Q: What does PBE0-1/3 give for AgCaScTe3 (Cmcm, #63)?
A: The calculated min. direct gap is 2.303 eV.

Q: What does DFT (PBEsol) give for KNaPo (P4/nmm)?
A: The VRH shear modulus G is 9.00 GPa, the aggregate Young's modulus Y (VRH) is 22.81 GPa, the elastic stiffness constant C11 is 30.65 GPa, the elastic stiffness constant C12 is 6.22 GPa and the elastic stiffness constant C13 is 11.74 GPa.